Computed values

r2SCAN+rVV10 gives a surface P atom (bonded to In, and to F and Cl of the adsorbate; 1.8 Å above the adsorbate-free surface's top heavy atom) beside reacted ClF3 (split into Cl (on In and P), 2 × F (on In) and F (on P)) on bare InP(110) (coverage 0.68 per nm²) (remark: other products may be lower) a r(P-In) of 2.63 Å, a surface–adsorbate P–F bond length of 1.61 Å and a surface–adsorbate P–Cl bond length of 2.16 Å. PBEsol (partly with r2SCAN force constants) + T-matrix gives Ge on the In site (GeIn) in InAs (defect charge of +1) (remark: not checked against measurements; the defect's scattering is probably a little low; a charged defect's resonance can depend on the cell's size; the host's gap nearly or wholly closes in this functional) a lowest resonance frequency of phonon scattering from scattering phase shifts, sharp and broad resonances alike of 2.2 THz. PBEsol ΔSCF on HSE06 geometries gives an Al atom (bonded to 1 H at 1.62 Å and 4 O at 1.86 to 1.91 Å; bonded to the added H; 4.3 Å into the amorphous Al2O3 from the interface at the Ga face (0001) of GaN) at interstitial H (charge -1; 5.2 Å into the amorphous Al2O3 from the interface at the Ga face (0001) of GaN) in a stack of Al2O3 on GaN(0001) (remark: atoms' shifts narrowly missed their lab check; one small model of the interface; the glass has partly ordered; atoms move off their sites; the frozen core made Al's shifts 12% off in test molecules) an Al 2p BE shift vs. the same atom without the defect of -1.00 eV, an initial-state Al 2p binding energy shift relative to the same atom in the defect-free structure of -0.78 eV and a core-hole screening contribution to the Al 2p shift with respect to the same atom in the absence of the defect of -0.22 eV. transition-state theory on r2SCAN+rVV10 predicts that the etch step NF3(g) → F (on 1 Ga) + NF2 (on 1 As) (NF3 breaking its N-F bond) on bare (110)-oriented GaAs substrate (cell area 1.35 nm²) (remark: not checked against measurements) has a log10 of the elementary-step rate per free surface site in s⁻¹ from the gas at p = 1 Torr and T = 25 °C of 3.7, a log10 of the elementary-step rate per free surface site in s⁻¹ from the gas at p = 1 Torr and T = 250 °C of 3.1, a log10 of the elementary-step rate per free surface site in s⁻¹ from the gas at p = 1 Torr and T = 600 °C of 3.0, a decadic logarithm of the barrier-crossing rate constant in s⁻¹ from the adsorbed state at 25 °C of 11.0 and a decadic logarithm of the barrier-crossing rate constant in s⁻¹ from the adsorbed state at 250 °C of 11.7. HSE06 ΔSCF on r2SCAN geometries gives a hydroxyl's O at interstitial H (charge -1; with two electrons trapped on metals) in amorphous gallium zinc oxide with an atomic Ga:Zn ratio of 1:1 (remark: a learned potential made the glass; some sites may ionize in a larger cell; most sites include a lasting rearrangement of the glass) an O 1s binding energy shift scatter (1σ, 33 sites) of 0.45 eV. transition-state theory on rev-vdW-DF2//r2SCAN+rVV10 predicts that the etch step *SnF2 + HCl(g) → *SnF2-Cl + H (on 1 O) (HCl splitting its H-Cl bond) on fluorinated rutile SnO2(110), with 4.7 terminal F and 4.7 bridging F per nm² (at a site with one Sn that starts bonded to O at 2.02, O at 2.02, O at 2.03, O at 2.03, F at 2.08 and F at 2.08 Å, 1.29 nm² cell) (remark: not checked against measurements; sensitive to the slab's thickness) has a log10 of the elementary-step rate per free surface site in s⁻¹ from the gas at p = 1 Torr and T = 25 °C of -15.7, a log10 of the elementary-step rate per free surface site in s⁻¹ from the gas at p = 1 Torr and T = 250 °C of -8.1 and a log10 of the elementary-step rate per free surface site in s⁻¹ from the gas at p = 1 Torr and T = 600 °C of -3.9. HSE06 on r2SCAN geometries predicts that a Ga atom (bonded to 4 O; 3.96 Å from the defect) at interstitial H (charge +1; as a hydroxyl; nearest metals Ga at 2.4 Å, In at 2.6 Å, In at 2.7 Å, In at 3.0 Å and Ga at 3.1 Å) in amorphous indium gallium oxide with an atomic In:Ga ratio of 1:2 (remark: such values missed their lab check; a learned potential made the glass) has a nuclear quadrupole coupling constant C_Q of ⁷¹Ga of 11.1 MHz. rev-vdW-DF2 gives the reaction CH3CH2I* → CH3CHI* + H* on Rh(111) precovered with 2.5 Me-amd per nm² (1.57 nm² cell, Me-amd: N,N'-dimethylacetamidinate) (remark: this method missed its lab check on clean surfaces' barriers; the barrier may be too high, as the path starts above the reactants' lowest state; any barrier to entering the layer is left out) an E<sub>TS</sub> − E(gas-phase reactant) of 0.09 eV. rev-vdW-DF2 gives the band of the antisymmetric La-O stretch of O bonded to three La and Si (2 modes per cell) at the reacting site after the step SiMe3(NMe2) → SiMe3* + NMe2* on hexagonal-phase La<sub>2</sub>O<sub>3</sub>(0001), bare (1.2 nm² surface cell) (remark: such values missed their lab check in r2SCAN+rVV10; the product may have lower forms; less sure, as it couples to atoms that were held) an intensity-weighted ⟨ν̃_harm⟩ of 336 1/cm. one-shot HSE06 on r2SCAN+rVV10 orbitals and geometries predicts that a freestanding GaN thin film with (110) surfaces and 12 cation layers derived from the Fm-3m rocksalt structure (clean slab) (remark: not checked against measurements; the film's outer layers changed phase; it may have no barrier to the lower form; only metastable) has a surface excess energy per unit area relative to the parent crystal, averaged over both sides of 1.271 J m⁻². harmonic transition-state theory on RPBE//rev-vdW-DF2 predicts that the reaction Hf(NH2)CpCl2* → Hf(HCl)Cp(NH)Cl* on Hf/N-terminated HfN(100) (remark: probably too high; no saddle, and the path may rise further) has a base-10 logarithm of the forward reaction rate constant in s⁻¹ at 200 °C of -14.4, a base-10 logarithm of the forward reaction rate constant in s⁻¹ at 300 °C of -9.4, a base-10 logarithm of the forward reaction rate constant in s⁻¹ at 400 °C of -5.8 and a log10 of the reverse rate constant in s⁻¹ at 300 °C of 13.1. HISS gives Sn on In's site near the interface of amorphous HfO2 on amorphous In3GaZn2O8 (1.8 Å into the amorphous In3GaZn2O8 from interface 2, at a site bonded to 6 O) (remark: one site in one model; shallow levels aren't counted) a Fermi-level-independent charge state in the band gap of amorphous In<sub>3</sub>GaZn<sub>2</sub>O<sub>8</sub> of 1 e.